LAK on r2SCAN geometries gives an O atom (bonded to 2 In and 2 Zn at 1.92 to 2.18 Å) in amorphous In-Ga-Zn oxide (In:Ga:Zn = 3:1:2) (defect-free, quenched sample 5) (remark: such values missed their lab check; a learned potential made the glass) a ¹⁷O quadrupole coupling constant (C_Q) of -0.74 MHz.